First-principles data

| compound | space group | case | theory | remark | calculated minimum direct band gap [eV] |
|---|---|---|---|---|---|
| trigonal ordered MoS₁.₅Se₀.₅ | P3m1 | ε_[1-100] = +1.2%, uniaxial | HSE06@PBE | - | 1.885 |
| Au2ZnSiS4 | I-42m | at 2 GPa | PBEsol | - | 0.366 |
| MoWO6 | P4mm | -3.6% uniaxial strain along [110] | PBE | doubtful: the cells may differ in a second way, such as a distortion that only some of them made, so their differences needn't come from the stated change | 0.414 |
| orthorhombic HfZr₂O₆ | Immm | external pressure of 4.5 GPa | PBEsol | - | 3.633 |
| monoclinic Cs₃KAg₂Sb₂ | Pm | under biaxial strain of -3% in the (001) plane | HSE06@PBE | - | 1.630 |
| Zn4Sn2SiGeN8 | P1 | -3% biaxial strain in the (001) plane | PBE0@PBE | - | 3.250 |
| rhombohedral ordered Sc₀.₅Ga₀.₅N | R-3m | - | r²SCAN | - | 3.306 |
| BaPbHf2O6 | Pmm2 | - | PBE+U | - | 3.476 |